Calculated properties

We ran LAK with a full core hole on r2SCAN geometries on an O atom (neighbours Ga at 1.84 Å (which has 4 O), Ga at 1.87 Å (5 O), In at 2.19 Å (5 O)) in amorphous InGaZnO_x (In/Ga/Zn molar ratio 1/4/1) (quenched sample no. 4, free of defects, convolved with a 1 eV broadening function, energies calibrated on the observed peak of ZnO) (remark: not checked against measurements; a learned potential made the glass) and found that its σ<sub>peak</sub> (O K-edge absorption, 1st of 4 peaks) is 1.05 Mb, its oxygen K-edge photoabsorption cross section at peak 2 of 4 is 0.79 Mb, its O K-edge XAS peak height (absolute cross section, 3rd of 4 peaks) is 0.61 Mb and its peak absorption cross section σ<sub>peak</sub> at the oxygen K edge (4th peak out of 4) is 0.41 Mb. When an O atom (neighbours Zn at 2.01 Å (which has 4 O), Zn at 2.02 Å (4 O), In at 2.09 Å (6 O), In at 2.57 Å (6 O)) in a-InGaZnO<sub>4</sub> at a low density of 4.75 g/cm³ (quenched sample no. 7, free of defects, convolved with a 1 eV broadening function, energies calibrated on the observed peak of ZnO) is calculated with r2SCAN with a full core hole (remark: not checked against measurements; a learned potential made the glass), the σ<sub>peak</sub> (O K-edge absorption, 1st of 2 peaks) is 1.22 Mb and the oxygen K-edge photoabsorption cross section at peak 2 of 2 is 0.43 Mb.